{"formula": "Fe7Ni3", "case": "(100)-cut slab, ≈13-Å-thick layer, film plane {110} in the underlying cubic frame", "xc": "HSE06", "net moment [μB/atom]": 2.3}